Calculated properties

Within r2SCAN meta-GGA, NaSrP in P-62m (temperature: 300, carriers: electrons, doping: 19) is found to have an AMSET-calculated n-type mobility at 300 K along the axis with the second-highest mobility of 29 cm² V⁻¹ s⁻¹, a fraction of electron scattering due to polar phonons in the pure crystal at 300 K of 99 %, an electron POP scattering rate at 300 K (undoped crystal) of 79.9 per ps, an electron mobility at n = 10¹⁹ cm⁻³ and 300 K (AMSET) of 89 cm² V⁻¹ s⁻¹, an electrical conductivity at an electron concentration of 10¹⁹ cm⁻³ and 300 K (AMSET) of 142 S/cm and an n-type PF_max at 300 K (AMSET, best axis) of 14.2 μW/(cm K²).
Ca₆SnO₈ in Fm-3m (temperature: 300, carriers: electrons, doping: 19) was studied in r2SCAN meta-GGA, where its AMSET-calculated n-type mobility at 300 K along the axis with the second-highest mobility equals 103 cm² V⁻¹ s⁻¹, its fraction of electron scattering due to polar phonons in the pure crystal at 300 K equals 100 %, its electron POP scattering rate at 300 K (undoped crystal) equals 39.8 per ps, its electron mobility at n = 10¹⁹ cm⁻³ and 300 K (AMSET) equals 85 cm² V⁻¹ s⁻¹, its electrical conductivity at an electron concentration of 10¹⁹ cm⁻³ and 300 K (AMSET) equals 136 S/cm and its n-type PF_max at 300 K (AMSET, best axis) equals 3.5 μW/(cm K²).
Ag2HgSiSeS3 in Cm (temperature: 300, carriers: electrons, doping: 19) was studied in r2SCAN meta-GGA, where its AMSET-calculated n-type mobility at 300 K along the axis with the second-highest mobility equals 115 cm² V⁻¹ s⁻¹, its fraction of electron scattering due to polar phonons in the pure crystal at 300 K equals 96 %, its electron POP scattering rate at 300 K (undoped crystal) equals 78.6 per ps, its electron mobility at n = 10¹⁹ cm⁻³ and 300 K (AMSET) equals 90 cm² V⁻¹ s⁻¹, its electrical conductivity at an electron concentration of 10¹⁹ cm⁻³ and 300 K (AMSET) equals 145 S/cm and its n-type PF_max at 300 K (AMSET, best axis) equals 2.3 μW/(cm K²).